First-principles data

SnTiO₃ (P1̄, triclinic), point defect Bi(Sn), substituted fraction x = 1/6; DFT-PBEsol (remark: doubtful: it relaxed to a cell whose proportions differ from the given one's by over 8%); ΔE_sub 1.69 eV
Ir₂Co₅ (C2/m, monoclinic), (001) face, 11.2 Å thick film; DFT-r2SCAN; degree of spin polarisation around EF -63.36 %; largest single-site spin moment (m_max) 2.224 Bohr magnetons
BeZnSnGeP₄ (I4̄, tetragonal); DFT-PBEsol; elastic modulus C33 132.1 GPa; elastic modulus C44 63.31 GPa; ω_max(Γ) of the simulation cell 550.5 1/cm; enthalpy of mixing ΔH_mix from the I4̄ end members Be₂SnGeP₄ and Zn₂SnGeP₄ 15.73 meV/atom; VRH Poisson's ratio 0.244; polycrystalline longitudinal sound velocity 5.997 km s⁻¹
UCuP₂ (I4/mmm, tetragonal), point defect As(P) (4-fold site), 5% As doping; DFT-PBEsol; a-axis lattice constant 3.731 Å; c-axis lattice parameter 18.24 Å; mean dopant–neighbour distance over the 4 closest atoms 2.466 Å; lattice volume change on a per-atom basis 0.703 %
Ti₂MnIr₂NiAl₂ (P4̄m2, tetragonal), point defect Pt(Ir) (site 1 of 2), substituted fraction x = 1/8; DFT-HSE06; DOS near EF (about ±0.4 eV) 0.228 states/eV per atom
BaMn₂Ge₂ (I4/mmm, tetragonal), (101) face, 7.7 Å thick film; PBEsol+DMFT; largest paramagnetic-state d-shell local moment at long times 2.886 Bohr magnetons; largest instantaneous d-shell magnetic moment 3.180 Bohr magnetons
spinel MgV₂O₄ (Fd3̄m, cubic), point defect Ru(Mg), substituted fraction x = 1/4; DFT-PBEsol (remark: not the ground state; doubtful); DOS near EF (about ±0.4 eV) 0.698 states/eV per atom; degree of spin polarisation around EF 73.35 %; total spin magnetic moment of the cell 11.52 Bohr magnetons; largest single-site spin moment (m_max) 1.828 Bohr magnetons
CsLaTe₂ (R3̄m, rhombohedral), (112̄0) face, 7.0 Å thick film; DFT-HSE06; surface energy 0.44 J m-2
Hf₈Si (I4/mmm, tetragonal), (100) face, 9.3 Å thick film; DFT-HSE06 (remark: doubtful: it includes the strain energy of another functional's geometry); surface energy 1.97 J m-2
CaPo (Fm-3m); DFT-HSE06 (remark: doubtful: the differences between the cells may be largely numerical noise or rounding); K0 33 GPa
LuIrAl (P-62m), Sn substituting for Al, 16.7% Sn; HISS; DOS near EF (about ±0.4 eV) 0.436 states/eV per atom
SrCuMnSe₃ (Cmcm, orthorhombic), (110) face, 7.5 Å thick film; DFT-PBEsol; DOS near EF (about ±0.2 eV) 0.317 states/eV per atom; degree of spin polarisation around EF 99.68 %; largest single-site spin moment (m_max) 3.723 Bohr magnetons